trimolybdenum phosphide [I-42m] by r2SCAN -> minimum unscreened ħω_p over polarizations 2.43 eV, lowest bulk plasmon energy 23.61 eV
W2Si [Fddd] by r2SCAN -> minimum unscreened ħω_p over polarizations 2.78 eV, lowest bulk plasmon energy 22.93 eV, spectral width of the hyperbolic regime 0.00 eV
Ru3 Si1 [P4/mmm] by r2SCAN -> minimum unscreened ħω_p over polarizations 4.90 eV, lowest bulk plasmon energy 16.96 eV, spectral width of the hyperbolic regime 0.00 eV
B4 Cr1 Nb1 [P6/mmm] by r2SCAN -> minimum unscreened ħω_p over polarizations 3.53 eV, lowest bulk plasmon energy 23.54 eV